DFT results

ordered K₀.₅Li₀.₅Ba₀.₅Ca₀.₅H₃ in F-43m / DD-RSH-CAM with spin-orbit coupling / calculated energy gap 4.9 eV
VBO₄ in I-4 / PBEsol / calculated energy gap 2.9 eV
anti-K2NiF4-type Ca₄P₂O / HSE06 / calculated energy gap 2.0 eV
SnGe2O6 in C2/c, start: r²SCAN / GW (G₀W₀@r2SCAN) / calculated energy gap 5.3 eV
calcium ferrite-type strontium indium oxide / r2SCAN / calculated energy gap 2.6 eV [measured: band gap 3.6 eV (tunnel structure)]
Pb₂GeO₆ in Pbcn / r2SCAN / calculated energy gap 0.1 eV
Sr7Pt7GaAlF48 in P1 / r2SCAN0 / calculated energy gap 5.2 eV
AgCr2Se4 in R-3m / HSE06 / calculated energy gap 0.0 eV
SrZnAlF₇ in C2/c / HSE06 / calculated energy gap 8.0 eV
Hf₄TlC₂Bi₃ in P-3m1 / r2SCAN / calculated energy gap 0.0 eV
GeSi₈ in P2₁/m / HSE06 / calculated energy gap 1.2 eV
NaCuTe in P6₃/mmc / r2SCAN+rVV10 / calculated energy gap 1.1 eV
HfSiTe in P4/ncc / r2SCAN+D4 / calculated energy gap 0.0 eV
TlNb₁₂WO₃₃ in Pmmm / r2SCAN / calculated energy gap 0.0 eV
CsLaMgTe3 in Cmcm / HSE06 / calculated energy gap 2.5 eV
VSbO₅ in P2₁2₁2₁ / r2SCAN / calculated energy gap 2.6 eV
Ga₄Al₂O₉ in C2/m / HSE06 / calculated energy gap 4.6 eV
Ti7B12Sb2 in P-6m2 / r2SCAN / calculated energy gap 0.0 eV
LiCe₂AlV₄O₁₆ in C2/m / HSE06 / calculated energy gap 3.5 eV
Ca₃(PO₄)₂ (tricalcium orthophosphate) in P2₁/c / HSE06 / calculated energy gap 6.5 eV
pyrochlore neodymium dititanate / HSE06 (remark: 4f levels left out) / calculated energy gap 4.5 eV
Mg₆Cd₆PbSn₁₁P₂₄ in C2 / HSEsol / calculated energy gap 1.6 eV
Be₁₁NiSe₁₂ in Fdd2 / r2SCANh / calculated energy gap 1.6 eV
IrSiS in P2₁/c / HSE06 / calculated energy gap 1.8 eV